Computed values

crystal  case  method  remark  potential energy referenced to the undisturbed surface and a distant projectile [eV]
Si(100)-(2×1), with one H on each dimer atom  one impact of a neutral 50 eV Ar atom, incident at 75° from the normal, on a line that passes 1.98 Å from H 1.4 Å above the top and 1.01 Å from H 1.4 Å above the top, slab at 0 K, at the moment of the greatest force on the projectile  r2SCAN  not checked against measurements; one trajectory, not a mean  2.50